First-principles data

Calculations on CHOH(a) → HCO(a) + H(a) on the Mo(110) facet with harmonic transition-state theory on optB88-vdW//rev-vdW-DF2 (remark: the same calculation in rev-vdW-DF2 missed its lab check on barriers) yield a log10(k1/s⁻¹), forward step, T = 200 °C of 8.2, a log10(k1/s⁻¹), forward step, T = 300 °C of 9.1, a log10(k1/s⁻¹), forward step, T = 400 °C of 9.8 and a log10 of the reverse reaction rate per site in s⁻¹ at unit coverages and 300 °C of -4.8.

With harmonic transition-state theory on optB88-vdW//rev-vdW-DF2, we obtain for the step in which adsorbed WO2Cl2 and adsorbed SiCl3 react to give adsorbed WO2Cl and adsorbed SiCl4 on Si-terminated tetragonal WSi2(112) (remark: the same calculation in rev-vdW-DF2 missed its lab check on barriers; a lower path, on which other bonds change too, may exist; a much lower path may exist; further bonds break past the saddle) a log10 of the forward rate constant in s⁻¹ at 200 °C, per site at unit coverages of -2.6, a log10 of the forward rate constant in s⁻¹ at 300 °C, per site at unit coverages of 0.2, a log10 of the forward rate constant in s⁻¹ at 400 °C, per site at unit coverages of 2.2 and a log10 of the reverse reaction rate per site in s⁻¹ at unit coverages and 300 °C of 6.4.

With harmonic transition-state theory on rev-vdW-DF2, we obtain for the reaction Al(CH3CH(CH2)CH3)(CH3CH(CH3)O)* → Al(CH3CH(CH3)O)* + CH3CH(CH2)CH3* on Al-terminated γ-TiAl(110) (remark: this method missed its lab check on barriers) a log10(k1/s⁻¹), forward step, T = 200 °C of 2.5, a log10(k1/s⁻¹), forward step, T = 300 °C of 4.3, a log10(k1/s⁻¹), forward step, T = 400 °C of 5.6 and a log10 of the reverse reaction rate per site in s⁻¹ at unit coverages and 300 °C of 11.0.

With harmonic transition-state theory on r2SCAN+rVV10//rev-vdW-DF2, we obtain for the reaction of adsorbed H2O with adsorbed I to form adsorbed HI and adsorbed OH on the Si-terminated (10-12) facet of TaSi2 (remark: the same calculation in rev-vdW-DF2 missed its lab check on barriers; the surface itself rearranges) a log10 of the forward rate constant in s⁻¹ at 200 °C, per site at unit coverages of 4.4, a log10 of the forward rate constant in s⁻¹ at 300 °C, per site at unit coverages of 5.7 and a log10 of the forward rate constant in s⁻¹ at 400 °C, per site at unit coverages of 6.6.

With harmonic transition-state theory on optB88-vdW//rev-vdW-DF2, we obtain for C2H5 transfer from adsorbed Al(Me-amd)(C2H5) to the Al/Sc-terminated Al3Sc(111) surface to form adsorbed Al(Me-amd) (Me-amd: N,N'-dimethylacetamidinate) (remark: the same calculation in rev-vdW-DF2 missed its lab check on barriers) a log10(k1/s⁻¹), forward step, T = 200 °C of 0.7, a log10(k1/s⁻¹), forward step, T = 300 °C of 2.8, a log10(k1/s⁻¹), forward step, T = 400 °C of 4.3 and a log10 of the reverse reaction rate per site in s⁻¹ at unit coverages and 300 °C of 7.6.

Calculations on H transfer to the surface, BHOC(CF3)(CHC(CF3)(O))* → BOC(CF3)(CHC(CF3)(O))* + H*, on Cu(111) with harmonic transition-state theory on optB88-vdW//rev-vdW-DF2 (remark: the same calculation in rev-vdW-DF2 missed its lab check on barriers) yield a log10(k1/s⁻¹), forward step, T = 200 °C of 8.6, a log10(k1/s⁻¹), forward step, T = 300 °C of 9.6, a log10(k1/s⁻¹), forward step, T = 400 °C of 10.3 and a log10 of the reverse reaction rate per site in s⁻¹ at unit coverages and 300 °C of 9.8.

With harmonic transition-state theory on r2SCAN+rVV10//rev-vdW-DF2, we obtain for CH3CH2CH2CH2(a) → CH3CH2CH2CH(a) + H(a) on the Ir(111) facet (remark: the same calculation in rev-vdW-DF2 missed its lab check on barriers) a log10(k1/s⁻¹), forward step, T = 200 °C of 10.9, a log10(k1/s⁻¹), forward step, T = 300 °C of 11.3, a log10(k1/s⁻¹), forward step, T = 400 °C of 11.6 and a log10 of the reverse reaction rate per site in s⁻¹ at unit coverages and 300 °C of 8.2.

With harmonic transition-state theory on r2SCAN+rVV10//rev-vdW-DF2, we obtain for the reaction Al(Me-amd)* → Al* + Me-amd* on Ru(10-15) (Me-amd: N,N'-dimethylacetamidinate) (remark: the same calculation in rev-vdW-DF2 missed its lab check on barriers) a log10(k1/s⁻¹), forward step, T = 200 °C of 9.6, a log10(k1/s⁻¹), forward step, T = 300 °C of 10.3, a log10(k1/s⁻¹), forward step, T = 400 °C of 10.7 and a log10 of the reverse reaction rate per site in s⁻¹ at unit coverages and 300 °C of 6.7.

With harmonic transition-state theory on optB88-vdW//rev-vdW-DF2, we obtain for the reaction CH3CCHC(CH3)O* → CH3CCHCCH3* + O* on Al/Ir-terminated IrAl(110) (remark: the same calculation in rev-vdW-DF2 missed its lab check on barriers) a log10(k1/s⁻¹), forward step, T = 200 °C of 8.5, a log10(k1/s⁻¹), forward step, T = 300 °C of 9.3, a log10(k1/s⁻¹), forward step, T = 400 °C of 9.8 and a log10 of the reverse reaction rate per site in s⁻¹ at unit coverages and 300 °C of 2.9.

With harmonic transition-state theory on RPBE//rev-vdW-DF2, we obtain for the reaction Ti(C6H6)2* → Ti(cyclo[CCHCHCHCHCH])(C6H6)* + H* on Si-terminated TiSi(210) (axes b < c < a) a log10(k1/s⁻¹), forward step, T = 200 °C of 1.2, a log10(k1/s⁻¹), forward step, T = 300 °C of 3.0, a log10(k1/s⁻¹), forward step, T = 400 °C of 4.2, a log10 of the reverse reaction rate per site in s⁻¹ at unit coverages and 300 °C of 8.3 and a log10 of the reactive sticking probability at 300 °C of -15.0.

Calculations on the surface reaction NHNH_ads → NHN_ads + H_ads on TiN(100), N/Ti termination with harmonic transition-state theory on optB88-vdW//rev-vdW-DF2 (remark: the same calculation in rev-vdW-DF2 missed its lab check on barriers) yield a log10(k1/s⁻¹), forward step, T = 200 °C of -2.5, a log10(k1/s⁻¹), forward step, T = 300 °C of 0.2, a log10(k1/s⁻¹), forward step, T = 400 °C of 2.1, a log10 of the reverse reaction rate per site in s⁻¹ at unit coverages and 300 °C of 6.1 and a log10 of the reactive sticking probability at 300 °C of 0.0.

Calculations on the reaction CCCC* → 2 C2* on Al-terminated θ-CuAl2(001) with harmonic transition-state theory on rev-vdW-DF2 (remark: this method missed its lab check on barriers; the surface itself rearranges) yield a log10(k1/s⁻¹), forward step, T = 200 °C of 1.2, a log10(k1/s⁻¹), forward step, T = 300 °C of 3.3, a log10(k1/s⁻¹), forward step, T = 400 °C of 4.8 and a log10 of the reverse reaction rate per site in s⁻¹ at unit coverages and 300 °C of 3.4.